According to r2SCAN meta-GGA, rhombohedral RbScC2N4 [R-3m, No. 166] has a crystal density of 3.00 g cm⁻³, a formation energy ΔE_cp relative to the most competing phases of 67 meV per atom and a cohesive energy of the solid of 5.60 eV/atom.
According to r2SCAN+rVV10, monoclinic Be3CuNa2P3 [Cm, No. 8] has a crystal density of 2.88 g cm⁻³, a formation energy ΔE_cp relative to the most competing phases of 64 meV per atom and a cohesive energy of the solid of 3.60 eV/atom.
At the DFT (PBE) level, cubic FeSc [Pm-3m, No. 221] shows a crystal density of 5.39 g cm⁻³, a formation energy ΔE_cp relative to the most competing phases of 191 meV per atom, a cohesive energy of the solid of 4.53 eV/atom and a D(E_F) of 1.75 per eV per atom.
According to r2SCAN+U, orthorhombic CrAgKO4 [Imma, No. 74] has a crystal density of 3.98 g cm⁻³ and a formation energy ΔE_cp relative to the most competing phases of 67 meV per atom.
At the r2SCAN meta-GGA level, rhombohedral Be2Ir4V4Ge3 [R3m, No. 160] (no spin) shows a crystal density of 10.50 g cm⁻³ and a cohesive energy of the solid of 5.60 eV/atom.
At the DFT (PBE) level, tetragonal Mo2TaGe3Si3 [P4/nmm, No. 129] shows a crystal density of 8.41 g cm⁻³, a formation energy ΔE_cp relative to the most competing phases of 37 meV per atom, a cohesive energy of the solid of 5.38 eV/atom and a D(E_F) of 0.16 per eV per atom.
According to r2SCAN meta-GGA, monoclinic Rb3Se2O8 [C2/m, No. 12] has a crystal density of 3.84 g cm⁻³, a formation energy ΔE_cp relative to the most competing phases of 76 meV per atom and a cohesive energy of the solid of 3.58 eV/atom.
At the DFT (PBEsol) level, tetragonal Co2TiSc2 [I4/mmm, No. 139] shows a crystal density of 5.36 g cm⁻³ and a D(E_F) of 1.05 per eV per atom.
According to r2SCAN meta-GGA, cubic AlWCo2 [Fm-3m, No. 225] has a crystal density of 10.83 g cm⁻³, a formation energy ΔE_cp relative to the most competing phases of 74 meV per atom, a cohesive energy of the solid of 5.45 eV/atom and a D(E_F) of 0.44 per eV per atom.
According to DFT (PBE), hexagonal Au3Y [P63/mmc, No. 194] has a crystal density of 13.82 g cm⁻³, a cohesive energy of the solid of 4.02 eV/atom and a D(E_F) of 0.40 per eV per atom.
According to r2SCAN+rVV10, CsReF6 [P-1] has a crystal density of 5.33 g cm⁻³, a formation energy ΔE_cp relative to the most competing phases of -53 meV per atom and a cohesive energy of the solid of 4.44 eV/atom.
According to r2SCAN meta-GGA, cubic HgPbCs2F6 [Fm-3m, No. 225] has a crystal density of 5.56 g cm⁻³, a formation energy ΔE_cp relative to the most competing phases of 159 meV per atom and a cohesive energy of the solid of 3.29 eV/atom.